| Compound | Symmetry | Case | Theory | Remark | Result |
|---|---|---|---|---|---|
| KO2Rb5Te | No. 123 | - | r2SCAN meta-GGA | - | mean atomic volume 38 A^3/atom |
| MgCdCu2O4 | R3m | - | WC | doubtful: the run may have ended in a false, metastable or unconverged electronic or spin state | magnetic moment 0.0 μ_B/atom |
| YZrIr2Al | I-4m2 | -2.4% uniaxial strain along [001] | HSE06 hybrid DFT | doubtful | strain energy per atom 5.374 meV atom⁻¹ |
| CaCdF4 | No. 59 | 2/2 superlattice | r2SCAN meta-GGA | - | mass per unit volume 4.779 g/cm3; mean nearest-neighbour distance 2.340 Å; lattice parameter a 3.825 Å; lattice parameter b 5.415 Å; lattice parameter c 7.665 Å; Ca–neighbour distance averaged over the 8 closest atoms 2.349 Å |
| AuInTe2 | No. 1 | under biaxial strain of -0.8% in the (001) plane | MS0 | - | calculated E_gap 1.1 eV |
| LiZn2GaCd | I-4m2 | - | HISS | doubtful: it relaxed to a cell whose proportions differ from the given one's by over 8% | calculated E_gap 0.0 eV |
| LaMgPdSi2 | No. 119 | - | DFT (PBEsol) | - | elastic modulus C33 180.5 GPa; elastic modulus C44 81.26 GPa; Drude ħω_p (rms average over x, y and z) 3.790 eV; bare in-plane plasma frequency ωp,ab 3.992 eV; Drude plasma energy ħω_p along the c axis 3.351 eV; direction-averaged resistivity scaling figure of merit (ρ0λ) 22.18 10⁻¹⁶ Ω m² |
| Ag2CdGeSe2Te2 | No. 42 | - | HSE12s | - | calculated E_gap 0.6 eV |
| 3R-NbS2 | - | +1.5% shear deformation between [11-20] and [0001] | optB86b-vdW | - | DOS within ~0.2 eV of EF 0.931 states/eV per atom; mean Fermi speed 2.260 10⁵ m/s; strain energy per atom 0.138 meV atom⁻¹; σ_shear 0.160 GPa |
| GaGe | No. 8 | - | optPBE-vdW | - | calculated E_gap 0.0 eV |
| CuLa3N3 | No. 123 | - | r2SCAN meta-GGA | - | ρab (phonon-limited, 300 K) 21.08 uOhm cm; phonon-limited resistivity along the c axis at room temperature 58.85 uOhm cm; electron-phonon coupling constant λ 0.266; conduction-electron mean free path at room temperature 10.88 nm |
| AlB3PSb3 | No. 160 | - | r2SCAN meta-GGA | without LO-TO splitting | highest-frequency Γ mode without LO–TO splitting 600 cm-1 |